DFT-PBE gives a neutral titanium-on-niobium antisite in TiTaNbC3 [I4mm, no. 107] (supercell size: 30 atoms, reference: pure elements) a defect formation energy of -0.67 eV.
DFT-PBE gives Li6La2C2SeS [Cm, no. 8] (remark: doubtful) a hole mass (harmonic mean over directions) of 1.225 m_e.
As measured, bulk CsI (B2 (CsCl-type), Pm-3m) has a band gap of 6.3 eV. DFT-HSE06 predicts that the cubic cesium iodide(110) surface (13.2-Å-thick slab) has a calculated band gap of 4.28 eV.
WC predicts that SiGe5N8 [I-4, no. 82] has a mean electron mass of 0.26 electron masses.